{"compound": "SrF2 bulk", "space_group": "Fm-3m", "system": "etch reaction SrF2(s) + 2 HBr(g) → SrBr2(g) + 2 HF(g)", "method": "ωB97M-V//r2SCAN+rVV10", "remark": "only r2SCAN+rVV10 has a lab check's verdict", "overall reaction energy per removed atom [eV]": 3.75}
{"compound": "CrF3(01-12) at its fivefold site", "system": "reaction Cr* + 3 F* + 3 Hhfac(g) → Cr vacancy + Cr(hfac)3(g) + 3 HF(g) at a top Cr atom (originally bonded to 5 F), 1.27 nm² cell", "method": "rev-vdW-DF2//r2SCAN+rVV10", "remark": "r2SCAN+rVV10 missed its lab check on which materials etch; includes a rearrangement of the surface; its electronic state is in doubt", "overall reaction energy per removed atom [eV]": 2.56}
{"compound": "α-AlF3(01-12) at its sixfold site", "system": "reaction Al* + 3 F* + 3 HBr(g) → Al vacancy + AlBr3(g) + 3 HF(g) at a top Al atom (originally bonded to 6 F), 1.92 nm² cell", "method": "r2SCAN+rVV10", "remark": "this method missed its lab check on which materials etch", "overall reaction energy per removed atom [eV]": 6.43}
{"compound": "fluorinated m-ZrO2(-111), F areal density 18.0 × 10¹⁴ cm⁻²", "system": "reaction Zr* + 4 F* + 4 SiBr4(g) → Zr vacancy + ZrBr4(g) + 4 SiFBr3(g) at a top Zr atom (originally bonded to 6 F; already out on the surface, 6.4 Å from its lattice site), in a rebuilt form of the surface, 1.33 nm² cell", "method": "r2SCAN+rVV10", "remark": "this method missed its lab check on which materials etch; the surface has many rebuilt forms, and lower ones may exist; the surface is metastable, as it has a lower form", "overall reaction energy per removed atom [eV]": 1.03}
{"compound": "bare (010) surface of β-Ga2O3", "system": "reaction Ga* + 3 HCl(g) + THF(g) → Ga vacancy holding 3 H + GaCl3(THF)(g) at a top Ga atom (originally bonded to 3 O), 1.37 nm² cell", "method": "HSE06-D3(BJ)//r2SCAN+rVV10", "remark": "not checked against measurements; the surface is metastable, as it has a lower form", "overall reaction energy per removed atom [eV]": -5.17}
{"compound": "amorphous ZrF4 (a-ZrF4)", "system": "reaction Zr* + 4 F* + 4 Al(CH3)3(g) → Zr vacancy + Zr(CH3)4(g) + 4 AlF(CH3)2(g) at a top Zr atom (originally bonded to 6 F), 1.39 nm² cell", "method": "rev-vdW-DF2//r2SCAN+rVV10", "remark": "r2SCAN+rVV10 missed its lab check on which materials etch; one site of one small amorphous model", "overall reaction energy per removed atom [eV]": 3.80}
{"compound": "LaCl3 bulk", "space_group": "P63/m", "system": "etch reaction LaCl3(s) + NH3(g) → LaCl2(NH2)(g) + HCl(g)", "method": "HSE06-D3(BJ)//r2SCAN+rVV10", "remark": "only r2SCAN+rVV10 has a lab check's verdict", "overall reaction energy per removed atom [eV]": 5.01}
{"compound": "bulk HfF4", "space_group": "C2/c", "system": "etch reaction HfF4(s) + 3 H2O(g) → HfF(OH)3(g) + 3 HF(g)", "method": "RPBE//r2SCAN+rVV10", "remark": "only r2SCAN+rVV10 has a lab check's verdict", "overall reaction energy per removed atom [eV]": 2.20}
{"compound": "YF3(010) + 1 YF3 unit", "system": "reaction Y* + 3 F* + Sn(acac)2(g) → YF2(acac)(g) + SnF(acac)(g) at the added Y atom (originally bonded to 6 F), 1.66 nm² cell", "method": "RPBE//r2SCAN+rVV10", "remark": "r2SCAN+rVV10 missed its lab check on which materials etch", "overall reaction energy per removed atom [eV]": 0.74}
{"compound": "ScF3 (100) facet at its site of sixfold coordination", "system": "reaction Sc* + 3 F* + 3 HBr(g) → Sc vacancy + ScBr3(g) + 3 HF(g) at a top Sc atom (originally bonded to 6 F), 1.62 nm² cell", "method": "RPBE//r2SCAN+rVV10", "remark": "r2SCAN+rVV10 missed its lab check on which materials etch; includes a rearrangement of the surface; the vacancy's form may be peculiar to r2SCAN+rVV10", "overall reaction energy per removed atom [eV]": 4.64}
{"compound": "SnF4(001) surface", "system": "reaction Sn* + 4 F* + 2 NH3(g) → Sn vacancy + SnF2(NH2)2(g) + 2 HF(g) at a top Sn atom (originally bonded to 6 F), 1.65 nm² cell", "method": "r2SCAN+rVV10", "remark": "this method missed its lab check on which materials etch", "overall reaction energy per removed atom [eV]": 5.37}
{"compound": "NiF2 bulk", "space_group": "P42/mnm", "system": "etch reaction NiF2(s) + 2 NH3(g) → NiF2(NH3)2(g)", "method": "ωB97M-V//r2SCAN+rVV10", "remark": "only r2SCAN+rVV10 has a lab check's verdict; a structure isn't fully relaxed; another spin state is close in energy", "overall reaction energy per removed atom [eV]": 1.20}
{"compound": "CuCl(110)", "system": "reaction Cu* + Cl* + N2H4(g) → Cu vacancy + CuCl(N2H4)(g) at a top Cu atom (originally bonded to 3 Cl), 1.60 nm² cell", "method": "ωB97M-V//r2SCAN+rVV10", "remark": "not checked against measurements; the whole slab distorted, so it may not be the real surface", "overall reaction energy per removed atom [eV]": 1.02}
{"compound": "fluorinated MgO(111), with 13.1 F per nm²", "system": "reaction Mg* + 2 F* + SiCl4(g) → Mg vacancy + MgFCl(g) + SiFCl3(g) at a top Mg atom (originally bonded to 3 O and 3 F), 1.22 nm² cell", "method": "rev-vdW-DF2//r2SCAN+rVV10", "remark": "r2SCAN+rVV10 missed its lab check on which materials etch", "overall reaction energy per removed atom [eV]": 5.67}